| Crystal | Space group | Case | Functional | Remark | Result |
|---|---|---|---|---|---|
| B in place of one Si atom in the top plane of the Ru/Si-terminated CsCl-type RuSi(110) surface | - | - | rev-vdW-DF2 | this method missed its lab check on pure metals | energy change on replacing one silicon atom with boron drawn from gaseous BH₃ less 3/2 H₂, the removed atom going to solid silicon 1.09 eV; segregation energy ΔE_seg referenced to a like site 4.2 Å beneath the surface (negative values favour this site) 0.50 eV |
| isolated Ni atom on substrate-free 1H-MoS₂ single layer with a same-side S vacancy pair on nearest-neighbour sites of the upper face | - | - | r²SCAN+rVV10 | not checked against measurements; the top is a crossing of two electronic states; assumes that the spin changes freely | Ea for penetration of the sheet from above, from the landing site 2.93 eV; Ea for penetration of the sheet from below, from the landing site 2.13 eV |
| ordered In₀.₁₂₅Al₀.₈₇₅N | Cm | interstitial Co atom, an ordered alloy | DD-RSH-CAM | a lower state may be missing; a further charge may be stable; this method missed its lab check | most positive thermodynamically stable charge state 2 e; minimum stable charge state 0.00 e |
| a-InGaZnO₄ | - | O atom (bonded to 2 In and 2 Ga; 2.80 Å from the defect) at an O vacancy holding one H (charge -1; as H on metal; the missing O was bonded to 2 Ga and 1 Zn; nearest metals In at 2.0 Å, In at 2.1 Å, In at 2.4 Å, Ga at 2.8 Å and Ga at 3.5 Å) | LAK on r²SCAN geometries | such values missed their lab check; a learned potential made the glass; it may ionize in a larger cell; metals trap two of the electrons, and in HSE06 such forms are almost never as stable as charge +1 | ¹⁷O quadrupolar coupling constant C_Q -2.01 MHz |
| H interstitial near the Si(110) interface with SiO₂ | - | 0.2 Å into the Si from interface 1, bonded to 1 Si at charge +1, bonded to 1 Si at charge -1, Fermi level at the VBM of Si, against H2 molecules | HISS | one site in one model; its depth differs with its charge; not checked against measurements | E_form(q = -1) 2.58 eV |
| AlN | - | N-site As, charge +3, spin 1/2, about C1 symmetry, nucleus: Al with 4 N at 1.86 to 1.91 Å, 4.96 Å from the atom with the most spin | PBEsol on HSE06 geometries | - | aluminum-27 nuclear quadrupole coupling eQV_zz/h -4.00 MHz; N↑ − N↓ in the atom's Voronoi cell 0.008 electrons |
| Al(CH3)3 adsorbed on Al/Ni-terminated NiAl(110) precovered with 3.7 (Cp) per nm² | - | 1.64 nm² cell | optB88-vdW//rev-vdW-DF2 | the same calculation in rev-vdW-DF2 missed its lab check on clean surfaces; it may split as it lands | adsorption energy, with more negative values meaning stronger binding -0.83 eV |
| α-cristobalite SiO2(101) with 4.9 single silanols per nm² | - | reaction O-Mo(NMe2)3* + H2O → O-Mo(NMe2)2(OH)* + HNMe2 (co-reactant's ligand exchange; following O-H* + Mo(NMe2)4 → O-Mo(NMe2)3* + HNMe2; the grafted Mo is bonded to one O of the surface), 1.63 nm² cell | ωB97M-V//r²SCAN+rVV10 with a CCSD(T) cluster correction | not checked against measurements; a structure isn't fully relaxed | reaction energy ΔE, separated reactants → adsorbed products (before desorption) -0.77 eV; desorption energy of the volatile product 1.04 eV |
| reaction Ir(EtCp)(cod)* → Ir(cyclo[CCH2CH2CHCHCH2CH2CH])(EtCp)* + H* on Ir(111) | - | cod: 1,5-cyclooctadiene | harmonic transition-state theory on optB88-vdW//rev-vdW-DF2 | the same calculation in rev-vdW-DF2 missed its lab check on barriers | base-10 logarithm of the forward reaction rate constant in s⁻¹ at 200 °C 8.9; base-10 logarithm of the forward reaction rate constant in s⁻¹ at 300 °C 9.6; base-10 logarithm of the forward reaction rate constant in s⁻¹ at 400 °C 10.1; common logarithm of the rate constant of the back reaction in s⁻¹ per site, at 300 °C and unit coverages -11.2; log10 of the reactive sticking coefficient at 300 °C 0.0 |
| monoclinic HfO2 | P21/c | Ti on Hf's site next to a vacancy of O, charge -2, spin 1, on the O site with 4 Hf at a mean 2.20 Å, about C1 symmetry, nucleus: O with 2 Hf at 1.98 to 2.04 Å and 1 Ti at 2.17 Å, 2.17 Å from the atom with the most spin | PBEsol on HSE06 geometries | the sign means little, as η is near 1 | nuclear quadrupole coupling constant of ¹⁷O 0.60 MHz |
| InAs | - | In-site Ge, charge +1, no free-carrier scattering, 1e20 defects/cm³, 300 K, relaxation-time approximation | r²SCAN + T-matrix and Boltzmann transport | this method missed its lab check on dopants that give free carriers; the defect's scattering is probably a little low; the host's gap nearly or wholly closes in this functional | frequency below which phonons contribute 50% of κL 1.0 THz; phonon MFP at 50% thermal conductivity accumulation 410 nm |
| amorphous mixed oxide of indium, gallium and zinc in the atomic proportions 5:1:6 | - | O atom (bonded to 1 In and 3 Zn; 2.53 Å from the defect) (the higher in coupling of 2 such) at interstitial H (charge -1; as H on metal; nearest metals In at 1.9 Å, Zn at 1.9 Å, Zn at 2.4 Å, In at 2.5 Å and Ga at 3.2 Å) | r²SCAN | such values missed their lab check; a learned potential made the glass; usually not the lowest form at this charge | ¹⁷O quadrupolar coupling constant C_Q 1.21 MHz; EFG asymmetry parameter η 0.73 |